DFT results

SevenNet-0 (machine-learned potential) run on ScInSe₂Te, nanosheet finished: lowest optical phonon at the zone centre (negative if imaginary) = -25.40 cm⁻¹
DFT-PBE run on ordered PtS₀.₅Se₀.₅ (P6̄m2, hexagonal), keeping the Ni₂SSe lattice finished: lowest optical phonon at the zone centre (negative if imaginary) = 82.76 cm⁻¹
DFT-PBEsol run on ordered Ga₀.₅Al₀.₅N (P3m1, trigonal), (0001)-plane biaxial strain: +2% finished: lowest optical phonon at the zone centre (negative if imaginary) = 184.9 cm⁻¹
SevenNet-l3i5 (machine-learned potential) run on Hf₂ZrSnO₈ (Pm, monoclinic) finished: lowest optical phonon at the zone centre (negative if imaginary) = 59.97 cm⁻¹
PET-OMat-S+D3(BJ) (machine-learned potential) run on hexagonal ZnTe (P6₃mc, hexagonal) finished: lowest optical phonon at the zone centre (negative if imaginary) = 31.75 cm⁻¹
DFT-PBE run on Mg₄SnSiO₈ (F4̄3m, cubic), (001)-plane biaxial strain: +3% finished: lowest optical phonon at the zone centre (negative if imaginary) = 127.3 cm⁻¹, mean electronic relative permittivity = 3.429, long-wavelength refractive index (mean over directions) = 1.852, birefringence (extraordinary less ordinary index) = -0.024
MACE-MPA-0 (machine-learned potential) run on NbMo₇ (Im3̄m, cubic) finished: lowest optical phonon at the zone centre (negative if imaginary) = 151.8 cm⁻¹
DFT (r2SCAN) run on TiZrCN (P4/mmm, tetragonal) finished: lowest optical phonon at the zone centre (negative if imaginary) = 227.9 cm⁻¹
SevenNet-l3i5 (machine-learned potential) run on YAuOS (P3m1) finished: lowest optical phonon at the zone centre (negative if imaginary) = -113.6 cm⁻¹
rigid-ion Morse (force field) run on TiSiO₄ (Cmmm, orthorhombic), (010)-plane biaxial strain: -1.6% finished: lowest optical phonon at the zone centre (negative if imaginary) = 122.8 cm⁻¹
DFT-PBE run on TiV₂NbO₈ (C2/m, monoclinic) finished: lowest optical phonon at the zone centre (negative if imaginary) = -149.8 cm⁻¹
revPBE run on ZnAl₂S₄, nanosheet finished: lowest optical phonon at the zone centre (negative if imaginary) = 45.56 cm⁻¹